Q: What does HSE06 give for FrLi$_{5}$(BO$_{3}$)$_{2}$ in No. 15?
A: The calculated bandgap energy is 4.85 eV.

Task: estimate the r²SCAN result for La$_{5}$CuPb$_{3}$ in No. 193.
Answer: mean atomic volume 32.3 Å³/atom

Q: What does r²SCAN give for Mn2Rh4GaGe in R-3m?
A: The magnetic moment at the Mn site is 3.84 μ_B and the magnetic moment at the Ga site is -0.04 μ_B.

Task: estimate the r2SCAN+rVV10 result for ordered W$_{0.5}$Mo$_{0.5}$Te$_{0.5}$SeS$_{0.5}$ in No. 156.
Answer: ratio of absorption cross-section to particle volume for a small sphere suspended in water at wavelengths of 400 to 700 nm 5.8 μm²/μm³ and ratio of absorption cross-section to particle volume for a small sphere suspended in water at wavelengths of 700 to 1350 nm 0.71 μm²/μm³

Q: What does r2SCAN+U give for BaDy2NiO5 in Immm?
A: The magnitude of the Ni quadrupole coupling constant is 52.0 MHz and the frequency of the uppermost Ni NQR line is 26.0 MHz.

Q: What does r²SCAN give for NdAgAs2 in P4/nmm?
A: The distance between the nearest silver and arsenic atoms is 2.76 Å, the shortest As–As distance is 2.85 Å and the distance between the nearest neodymium and arsenic atoms is 3.03 Å.

Task: estimate the r²SCAN result for YHfB$_{4}$ in No. 191.
Answer: Drude plasma frequency 5.42 eV, root mean square (RMS) electron velocity on the Fermi surface 7.63 ×10⁵ m/s, product of electrical resistivity ρ and carrier mean free path λ 13.0 ×10⁻¹⁶ Ω m², minimum plasma frequency 5.05 eV, maximum plasma frequency 5.60 eV and ρ$_{0λ}$ along the best axis 12.2 ×10⁻¹⁶ Ω m²

Q: What does r²SCAN give for SrYNi2As2 in P-3m1 (remark: metallic, and in good metals electrons carry most of the heat)?
A: The B/G is 1.91, the v$_{l}$ is 5.03 km/s, the transverse speed of sound is 2.79 km/s, the mean sound speed is 3.11 km/s, the Θ$_{D}$ is 342 K and the theoretical minimum κ$_{L}$ is 0.81 W/mK.

Q: What does r²SCAN give for TaNbSn in No. 107?
A: The average Bader volume per Ta atom is 18.5 Å^3, the average Bader volume per Nb atom is 17.2 Å^3 and the average Bader volume per Sn atom is 21.4 Å^3.

Q: What does r2SCAN+rVV10 give for Na2CaPuSe4 in No. 10?
A: The net magnetization is 0.00 μB per atom.

Task: estimate the r2SCAN+rVV10 result for CsRb$_{2}$TcCl$_{8}$ in No. 10.
Answer: calculated direct gap E$_{g}$^dir 0.84 eV

Q: What does r2SCAN+rVV10 shifted to the HSE06 gap give for KBeScTe3 in Cmcm?
A: The static index of refraction (electronic only) is 2.66, the optical dielectric constant is 7.08, the n(589 nm) is 3.07, the Δn(λ → ∞) is 0.299, the optical birefringence at 589 nm is 0.509 and the direct absorption onset at α = 1 μm⁻¹ is 1.74 eV.